DFT results

- CsRb2Mn2F9 in P63/mmc: PBE+U formation energy -2.87 eV/atom
- MgRuAs<sub>2</sub> in R3m, #160: PET-OMAD-S (machine-learned potential) formation energy 0.11 eV/atom
- ErTiCo11 in Imm2: DFT-PBE formation energy -0.14 eV/atom
- PdNi<sub>3</sub>GeSi<sub>3</sub> in Pm, #6: PW91 (remark: doubtful: it includes the strain energy of another functional's geometry) formation energy -0.41 eV/atom